{"formula": "FrGaS2", "sg": "C2/c", "case": "(001) surface, 10.9 Å film", "xc": "PBEsol", "E_vac − E_VBM [eV]": 5.28}
{"formula": "IrCsS2", "sg": "No. 194", "case": "Sb_S, 1 out of 16", "xc": "TASK", "remark": "doubtful: the moment doesn't fit the electron count, so bands are partly filled on this k-mesh", "net μ_spin per cell [μ_B]": 0.791, "largest single-site spin moment (m_max) [μ_B]": 0.121}
{"formula": "SnSi6", "sg": "No. 12", "case": "neutral H_i, supercell of 42 atoms, under silicon-rich conditions", "xc": "HSE06", "remark": "doubtful: it includes the strain energy of another functional's geometry", "defect formation energy [eV]": 1.75}
{"formula": "P4N6O", "sg": "No. 58", "case": "As_P (next to 4 N), 1 out of 16", "xc": "HSE06", "theoretical max. energy gap near EF [eV]": 5.829, "theoretical energy separation between the highest filled and lowest empty states [eV]": 5.829}